DFT results

formula	space group	case	method	calculated electronic band gap [eV]
rhombohedral V4W	R-3m	(11-20) slab, 8.5 Å thick film	optB86b-vdW	0.0